compound  case  functional  remark  C_Q(¹⁷O) [MHz]
amorphous InGaZnO4 of low density (5.24 g/cm³)  O atom (bonded to 2 In and 1 Ga at 1.95 to 2.16 Å), defect-free, quenched sample 7  HSE06 on r2SCAN geometries  such values missed their lab check; a learned potential made the glass  5.23
a-In–Ga–Zn–O with cation ratio In:Ga:Zn = 1:2:1  O atom (bonded to 2 Ga and 1 Zn; 3.01 Å from the defect) at interstitial H (charge -1; as a hydroxyl; nearest metals Ga at 2.5 Å, Ga at 2.6 Å, Ga at 2.6 Å, Ga at 2.6 Å and In at 2.6 Å)  HSE06 on r2SCAN geometries  such values missed their lab check; a learned potential made the glass; metals trap two of the electrons, and in HSE06 such forms are almost never as stable as charge +1  4.68
amorphous indium-gallium oxide (1:5 In:Ga)  O atom (bonded to 1 In and 2 Ga at 1.85 to 2.06 Å), defect-free, quenched sample 1  HSE06 on r2SCAN geometries  such values missed their lab check; a learned potential made the glass  5.39
a-In–Ga–Zn–O with cation ratio In:Ga:Zn = 3:1:1  O atom (bonded to 2 In, 1 Ga and 1 Zn; 3.76 Å from the defect) at an O vacancy holding one H (charge +1; as H on metal; the missing O was bonded to 2 In, 1 Ga and 1 Zn; nearest metals Ga at 1.9 Å, In at 2.4 Å, In at 2.5 Å, Zn at 2.6 Å and In at 3.4 Å)  LAK on r2SCAN geometries  such values missed their lab check; a learned potential made the glass  2.26
a-In–Ga–Zn–O with cation ratio In:Ga:Zn = 1:3:2  O atom (bonded to 1 In, 1 Ga and 1 Zn; to 1 In, 1 Ga and 2 Zn without the defect; 3.18 Å from the defect) at an O vacancy (charge 0; the missing O was bonded to 2 In and 1 Ga; nearest metals Ga at 1.6 Å, In at 1.7 Å, In at 2.2 Å, Zn at 2.7 Å and Ga at 2.7 Å)  HSE06 on r2SCAN geometries  such values missed their lab check; a learned potential made the glass  4.76